ZrTiO₄ (zirconium titanate) in P2/c, no. 13, (1 1 -1) facet, top layer 2 O, then O, from the bulk band edges; r²SCAN; VBM depth below vacuum: 7.7 eV
Tl₂GeSe₃ in P-1, no. 2, Ge_Se defect, 2i site at (0.48, 0.6, 0.74); HSE (remark: further charges may be stable); E(2+/+) - E_VBM: 0.64 eV; E_CBM - E(2+/+): 0.95 eV; E(+/0) - E_VBM: 0.83 eV; E_CBM - E(+/0): 0.76 eV; E(0/2-) - E_VBM: 1.20 eV; E_CBM - E(0/2-): 0.40 eV
Cu₂ZnSiTe₂S₂ in C2, no. 5, substitutional vanadium impurity at the Zn site; r2SCAN with HSE06 band edges; emission linewidth at 300 K for electron capture by the +1 charge state: 0.31 eV
C₁₆H₁₄N₂O₄Pb (0 1 0) in C2/c, no. 15, top layer 2 O, then 2 H, from the bulk band edges; HSE; VBM depth below vacuum: 6.9 eV
Li₂TcBr₆ in R-3, no. 148; r2SCAN+rVV10; exfoliation energy: 13.1 meV/Å^2; exfoliation energy: 54 meV atom⁻¹; monolayer IP: 7.34 eV; monolayer electron affinity: 5.34 eV
3C-silicon carbide in F-43m, no. 216, N_C-V_C complex; HSE; total magnetization for charge state q = +3: 0 μB; total magnetization for charge state q = +2: 1 μB; total magnetization for charge state q = +1: 0 μB; total magnetization for charge state q = 0: 1 μB; total magnetization for charge state q = -1: 0 μB
Na₂Ni(SeO₄)₂·2H₂O (0 1 -1) in P-1, no. 2, top layer Na, then H; r2SCAN+U; outward shift δz of outer Na atoms with respect to mid-slab: -0.53 Å
ScRhIrSi2 in I-4m2, neutral Si vacancy, Si-rich; r²SCAN; unrelaxed formation energy E_f: 3.60 eV; change in total magnetic moment: 0.0 μB
orthorhombic copper zinc silicon selenide, Si_Zn defect, in the growth environment that most promotes this defect; r2SCAN with HSE06 band edges (remark: further charges may be stable); defect formation energy at the valence band maximum (q = +2): 0.77 eV; defect formation energy at the valence band maximum (q = +1): 1.30 eV; defect formation energy at the valence band maximum (q = 0): 2.02 eV
BaTe₂F₁₀ (2 0 -1) in C2/c, no. 15, top layer 2 F, then F, from the bulk band edges; r2SCAN+rVV10; electron affinity (EA): 2.7 eV
Fe₄O(PO₄)₂ (0 0 1) in P2₁/c, no. 14, top layer O, then a half-occupied layer of Fe₂O₆ and FeP; r2SCAN+U; outward shift δz of outer O atoms with respect to mid-slab: 0.00 Å
NaMoSbO₅ (1 0 0) in P2₁/c, no. 14, top layer Sb, then O; r²SCAN; outward shift δz of outer Sb atoms with respect to mid-slab: -0.10 Å
MgHF₃ in P2₁/m, no. 11; r2SCAN+rVV10; exfoliation energy: 14.5 meV/Å^2; exfoliation energy: 31 meV atom⁻¹; monolayer IP: 10.24 eV; monolayer electron affinity: 1.65 eV
Hf4FeIr3 in I4/mmm, neutral Fe vacancy, Fe-rich; r²SCAN; formation energy E_f: 0.3 eV
Mg₆SnO₈ in Fm-3m, no. 225, Li_Mg defect; r2SCAN with HSE06 band edges (remark: further charges may be stable; The perfect crystal gains by a distortion that a defect or a carrier set off in another calculation, so it is probably unstable at 0 K, and these numbers are for the undistorted form); number of singly occupied orbitals in the 0 charge state: 1; number of singly occupied orbitals in the -1 charge state: 0.00
eta-carbide W₆Fe₆C (1 0 0), top layer 2 Fe, then 2 Fe and W and, on the other side, top layer 2 Fe, then W; r²SCAN; mean surface excess energy per unit area: 2.84 J/m²; directionally averaged mean tensile surface stress f: 3.7 N/m